Simulation summary

r2SCAN+rVV10 on r2SCAN geometries predicts that interstitially incorporated Rh in amorphous CaMgSi₂O₆ (charge +1, Fermi level at mid-gap, mean over cells' lowest sites) (remark: not checked against measurements; a learned potential made the glass) has a solution energy (against bulk Rh) of 2.58 eV and a solution energy (against a free Rh atom) of -3.21 eV.
r2SCAN+rVV10 on rescaled r2SCAN geometries gives interstitial H in HfB2 (P6/mmm) (most stable site, H next to 1 B, H taken from H2 gas) (remark: not checked against measurements) a solution energy (without zero-point energy) of 1.69 eV and a solution energy (with zero-point energy from r2SCAN) of 1.82 eV.
r2SCAN meta-GGA predicts that Fe on Al's site in OsAl (Pm-3m) (rich limits set by the pure elements or spontaneous vacancies, ignoring other compounds) (remark: not checked against measurements) has a solution energy (Os-rich, Fe from bulk Fe) of 0.02 eV and a solution energy (Al-rich, Fe from bulk Fe) of 0.90 eV.
RPBE on r2SCAN geometries gives the La_{Ta} defect in Ta₅N₆ (#193) (the lowest of the inequivalent sites) (remark: not checked against measurements) a solution energy (against bulk La and bulk Ta) of 1.33 eV.
r2SCAN meta-GGA predicts that the Pd_{C} defect in MoC (#187) (remark: not checked against measurements) has a solution energy (against bulk Pd and diamond) of 6.90 eV.
r2SCAN meta-GGA predicts that the Oᵢ defect in NbN (#187) (most stable site, O next to 3 Nb and 6 N, O taken from H2O with release of H2) (remark: not checked against measurements) has a solution energy (without zero-point energy) of 2.65 eV and a solution energy (with zero-point energy) of 2.47 eV.
optB86b-vdW on r2SCAN geometries gives the Os_{Ir} defect in IrSi (#62) (rich limits set by the pure elements or spontaneous vacancies, ignoring other compounds) (remark: not checked against measurements) a solution energy (Ir-rich, Os from bulk Os) of 0.94 eV and a solution energy (Si-rich, Os from bulk Os) of -0.36 eV.
PBEsol on r2SCAN geometries gives the Sn_{Ta} defect in Ta₂C (#164) (remark: not checked against measurements) a solution energy (against bulk Sn and bulk Ta) of 3.25 eV.